Calculated properties

amorphous SiO2 with 4.1 Si-CH3 per nm², C atom (in a molecule with no bond to the surface; bonded to H, C and 2 Co) of intact adsorbed dicobalt hexacarbonyl tert-butylacetylene, coverage 0.69 per nm² / r2SCAN ΔSCF on r2SCAN+rVV10 geometries (remark: not checked against measurements; one small patch, and a learned potential made the glass) / core-level C 1s binding-energy shift (relative to C bonded to H, C and 2 Co in gaseous CCTBA): -1.07 eV / initial-state part of the C 1s shift (relative to C bonded to H, C and 2 Co in gaseous CCTBA): -0.48 eV / final-state (screening) part of the C 1s shift (relative to C bonded to H, C and 2 Co in gaseous CCTBA): -0.59 eV